First-principles data

r²SCAN run on RbLiSiF6 (No. 149) finished: ⟨V_Bader⟩(Rb) = 26.4 Å3, ⟨V_Bader⟩(Li) = 3.0 Å3, ⟨V_Bader⟩(Si) = 2.3 Å3, ⟨V_Bader⟩(F) = 15.0 Å3
r²SCAN+rVV10 run on C24H16Cu4N30 (No. 2) finished: C44 = 4.6 GPa, C55 = 7.4 GPa, C66 = 9.1 GPa, C14 = 1.4 GPa, C15 = -4.2 GPa, C16 = -5.9 GPa
r²SCAN run on Cu5Zn4Al (No. 123) finished: plasma frequency = 8.31 eV, Fermi-surface rms average of v_F = 12.3 ×10⁵ m/s, interconnect figure of merit ρλ = 9.00 ×10⁻¹⁶ Ω m², smallest intraband plasma frequency = 8.04 eV, largest principal plasma frequency = 8.44 eV, product of bulk resistivity and mean free path (ρ_0λ) along the optimal axis = 8.55 ×10⁻¹⁶ Ω m²
r²SCAN+rVV10 run on Cs4BiH (No. 15) finished: H 1s orbital occupancy per atom = 1.6, normalized first moment of the occupied H 1s projected density of states about the VBM = -2.27 eV
r²SCAN run on PdZn11In (No. 12) finished: absorption cross section per particle volume (C_abs/V) for a small sphere immersed in water, 400 to 700 nm = 7.3 μm²/μm³, absorption cross section per particle volume (C_abs/V) for a small sphere immersed in water, 700 to 1350 nm = 2.0 μm²/μm³
r²SCAN run on SrGa2P2 (P2/m) finished: formation enthalpy = -0.8 eV per atom
r²SCAN run on TiSnS2 (No. 194) finished: plasma frequency = 4.30 eV, Fermi-surface rms average of v_F = 6.88 ×10⁵ m/s, interconnect figure of merit ρλ = 21.5 ×10⁻¹⁶ Ω m², smallest intraband plasma frequency = 2.25 eV, largest principal plasma frequency = 5.02 eV, product of bulk resistivity and mean free path (ρ_0λ) along the optimal axis = 16.0 ×10⁻¹⁶ Ω m²
r²SCAN run on CaPt3Ge2 (No. 191) finished: NN Pt–Ge separation = 2.55 angstrom, NN Ca–Ge separation = 3.27 angstrom
r²SCAN run on Zn2SiO4 (No. 148) finished: slope of E_g versus pressure = 33.1 meV/GPa, computed band gap volume deformation potential = -4.54 eV, computed hydrostatic deformation potential of the lowest direct gap (dE/d ln V) = -4.54 eV, K = 137 GPa
r²SCAN run on Sc3Cu4Sn2 (No. 189) finished: ⟨V_Bader⟩(Sc) = 12.0 Å3, ⟨V_Bader⟩(Cu) = 16.8 Å3, ⟨V_Bader⟩(Sn) = 28.6 Å3
r²SCAN run on Mg3MnTa2N6 (C2/m) finished: ⟨V_Bader⟩(Mg) = 4.7 Å3, ⟨V_Bader⟩(Mn) = 9.0 Å3, ⟨V_Bader⟩(Ta) = 9.7 Å3, ⟨V_Bader⟩(N) = 14.0 Å3
r²SCAN run on CuGa2O4 (No. 141) finished: ΔE_hull = 73 meV atom⁻¹, cohesive energy = 4.63 eV per atom, calculated density = 6.21 g/cm³; vs measured: CuGa2O4 (spinel, Fd-3m): density 6.17 g/cm³ (X-ray density)
r²SCAN+U+rVV10 shifted to the HSE06 gap run on Mn5O9F (No. 1) finished: computed E_onset − E_g = 0.13 eV, direct-transition absorption onset at α = 10 × 10⁴ cm⁻¹ = 2.90 eV, α at 589 nm (direct transitions only) = 0.00 per μm, theoretical maximum power conversion efficiency of a 0.5 μm thick solar cell from direct absorption = 14.9 %
r²SCAN run on SrCu2Ga5 (Immm) (remark: metallic, and in good metals electrons carry most of the heat) finished: Pugh's ductility index (B/G) = 1.70, longitudinal acoustic velocity = 4.44 km/s, transverse speed of sound = 2.55 km/s, average acoustic velocity = 2.83 km/s, Θ_D = 323 K, theoretical minimum κ_L = 0.78 W m-1 K-1
HSE06 run on Sc3S2 (No. 166) finished: computed energy gap = 0.0 eV
r²SCAN run on Zr2ZnGa (No. 11) finished: reflectivity (450 nm) = 38 %, reflectivity (550 nm) = 43 %, reflectivity (633 nm) = 44 %, reflectivity (650 nm) = 44 %